r2SCAN molecular dynamics run on a-Si3N4 with F and NH (rearranged structure), one impact of a neutral 25 eV Ne atom, incidence normal to the surface, impact site 0.1 Å from the uppermost Si atom, passing 0.69 Å from F sitting 0.6 Å above the top and 0.10 Å from Si sitting 0.8 Å below the top, target at 0 K, depths relative to the host's topmost atom, positive down (remark: one trajectory, not a mean; a learned potential made the glass) finished: depth of the projectile (at 0.8 fs) = -3.37 Å, depth of the projectile (at 5 fs) = -2.72 Å, depth of the projectile (at 9.3 fs) = -2.07 Å, depth of the projectile (at 13.2 fs) = -1.57 Å, depth of the projectile (at 15.8 fs) = -1.37 Å, depth of the projectile (at 22.7 fs) = -0.99 Å
r2SCAN molecular dynamics run on amorphous HfO2 with 6.7 OH per nm², one impact of a neutral 25 eV Ar atom, θ = 0° from the surface normal, impact parameter b = 1.81 Å (H, depth 0.8 Å) and 1.95 Å (O, depth 1.2 Å), T_slab = 0 K, depth = 0 at the topmost host atom, negative above (remark: one trajectory, not a mean; a learned potential made the glass) finished: depth of the projectile (at 37.6 fs) = 2.27 Å, depth of the projectile (at 45.9 fs) = 2.86 Å, depth of the projectile (at 53.4 fs) = 3.12 Å, depth of the projectile (at 77.4 fs) = 2.44 Å, depth of the projectile (at 113.4 fs) = 0.46 Å, depth of the projectile (at 140.4 fs) = -1.10 Å